Calculated properties

Formula, Space group, Method, Average DOS within approximately ±0.4 eV of the Fermi level [states/eV per atom]
NbPtSSe3, P3m1, PBE+D3(BJ), 0.420